Computed values

Formula  Space group  Theory  Remark  ΔE_f [eV atom⁻¹]
TaW2S2Se4  P3m1  LDA  doubtful: it includes the strain energy of another functional's geometry  -0.80